{"formula": "AuInSe2", "sg": "R3m, #160", "case": "(11-20)-oriented surface, 6.5 Å film", "xc": "PET-OMAD-S (machine-learned potential)", "surface energy [J/m2]": 0.21}